Simulation summary

With HSE12s, we obtain for Au on the Pd site (Au_Pd) (site 4 of 5) in NbFePd14 (P4/mmm) (1 of 28 replaced) a density of states within about 0.4 eV of the Fermi level of 0.487 states/eV per atom, a spin polarisation near the Fermi level of -25.03 %, a net spin moment of the cell of 10.29 μB and a largest spin moment on one atom of 4.032 μB.
With DFT (PBEsol), we obtain for a neutral O interstitial in La2Au3AgSi4 (P-4m2) (30-atom cell) a density of states within about 0.4 eV of the Fermi level of 0.328 states/eV per atom.
Calculations on Ti3Ir2NiGa3 (P-62m) with r2SCAN+rVV10 yield a density of states within about 0.4 eV of the Fermi level of 0.355 states/eV per atom.
With mBEEF, we obtain for Hf3Ge2 (P4/mbm) a density of states within about 0.4 eV of the Fermi level of 0.653 states/eV per atom.
With hybrid DFT (HSE06), we obtain for Nb on the Hf site (Nb_Hf) in HfPd2Cu (Pmmn) (1 of 8 replaced) a density of states within about 0.4 eV of the Fermi level of 0.324 states/eV per atom.
Calculations on NbV3S12 (P1) with rev-vdW-DF2 yield a density of states within about 0.4 eV of the Fermi level of 0.375 states/eV per atom, a spin polarisation near the Fermi level of 8.61 % and a largest spin moment on one atom of 0.570 μB.
With DFT (PBEsol), we obtain for neutral Pd on the Bi site (Pd_Bi) in Pd6CuBi (P4/mmm) (supercell of 32 atoms) a density of states within about 0.4 eV of the Fermi level of 0.983 states/eV per atom.
With AM05, we obtain for Pt substituting for Ir in TiIrCuAl (F-43m) (1 in 8) a density of states within about 0.4 eV of the Fermi level of 0.631 states/eV per atom.
Calculations on a neutral Fe vacancy (V_Fe) in LaFe2Ga9 (P6/mmm) (supercell of 24 atoms) with DFT (r2SCAN) yield a density of states within about 0.4 eV of the Fermi level of 0.375 states/eV per atom.
Calculations on neutral Ta on the Mo site (Ta_Mo) (site 2 of 2) in TaWMo2N4 (C2) (supercell of 24 atoms) with hybrid DFT (HSE06) yield a density of states within about 0.4 eV of the Fermi level of 0.395 states/eV per atom.
With rVV10, we obtain for Sc on the W site (Sc_W) (next to 6 Se) in TaWSSe3 (P3m1) (1 of 6 replaced) a density of states within about 0.4 eV of the Fermi level of 0.503 states/eV per atom.
With r2SCAN+SOC, we obtain for Ti2Ir2In (P4/mbm) a density of states within about 0.4 eV of the Fermi level of 0.573 states/eV per atom.
Calculations on a neutral Hf vacancy (V_Hf) (site 3 of 3) in Hf3Zr2TaN6 (P3m1) (supercell of 48 atoms) with hybrid DFT (HSE06) yield a density of states within about 0.4 eV of the Fermi level of 0.185 states/eV per atom.
With SOGGA, we obtain for Sc on the Ti site (Sc_Ti) (next to 4 Pd and 4 Ti) in Ti2PdZn (F-43m) (1 of 16 replaced) a density of states within about 0.4 eV of the Fermi level of 0.901 states/eV per atom, a spin polarisation near the Fermi level of 68.23 %, a net spin moment of the cell of 15.23 μB and a largest spin moment on one atom of 1.028 μB.
Calculations on neutral interstitial Pd (Pd_i) in Pd12Sn3Bi (P4/mmm) (supercell of 32 atoms) with TM yield a density of states within about 0.4 eV of the Fermi level of 0.333 states/eV per atom.
Calculations on FeBiO4 (I41md) with DFT (r2SCAN) yield a density of states within about 0.4 eV of the Fermi level of 0.160 states/eV per atom, a spin polarisation near the Fermi level of 62.44 % and a largest spin moment on one atom of 4.049 μB.